DFT results

- trigonal Al3Cu2 (P-3m1), suspended 0.48 nm diameter [10-10]-oriented nanowire, 9 atoms per unit cell, composition Al5Cu4: r2SCAN (remark: partly reconstructed from the ideal cut) mean change in bond length on relaxing from the ideal cut -1.0 %, largest distance between nuclei across the wire 3.4 Å
- cubic molybdenum (Im-3m), suspended 0.42 nm diameter [110]-oriented nanowire, 4 atoms in one repeat length: r2SCAN mean change in bond length on relaxing from the ideal cut -9.9 %, largest distance between nuclei across the wire 2.2 Å